First-principles data

crystal & case & method & remark & isotropic ¹¹⁵In hyperfine coupling [MHz] & principal ¹¹⁵In hyperfine value (smallest in size) [MHz] & principal ¹¹⁵In hyperfine value (middle in size) [MHz] & principal ¹¹⁵In hyperfine value (largest in size) [MHz] \\
\hline
amorphous In-Zn oxide (In:Zn = 5:1) & In atom (neighbours O at 2.01, 2.03, 2.24 and 2.43 Å; nearest metal In at 2.99 Å; 3.12 Å from the defect) with the most spin in its sphere at an O vacancy holding one H (charge 0; as H on metal; the missing O was bonded to 3 In; nearest metals In at 2.1 Å, In at 2.1 Å, In at 2.2 Å, In at 3.1 Å and Zn at 3.5 Å) & r2SCAN & not checked against measurements; a learned potential made the glass; the structure isn't a minimum in HSE06; it may ionize in a larger cell; this method's Ga and In couplings were 30 to 70% too small in two measured radicals; the isotropic part lacks core polarization; this form is never the stable one in HSE06 & 2755 & 2668 & 2672 & 2924 \\
amorphous InGaZnO_x (In/Ga/Zn molar ratio 2/3/1) & In atom (neighbours O at 2.06, 2.17, 2.25 and 2.25 Å; nearest metal Zn at 2.94 Å; 3.85 Å from the defect) with the most spin in its sphere at an O vacancy with one H 6.0 Å away (charge 0; as H on metal; the missing O was bonded to 1 In and 2 Ga; the metals nearest to the vacant site are In at 2.0 Å, Zn at 2.2 Å, Ga at 2.5 Å, Ga at 3.0 Å and In at 3.1 Å) & r2SCAN & not checked against measurements; a learned potential made the glass; this method's Ga and In couplings were 30 to 70% too small in two measured radicals; the isotropic part lacks core polarization; this form is never the stable one in HSE06 & 4311 & 4224 & 4226 & 4484 \\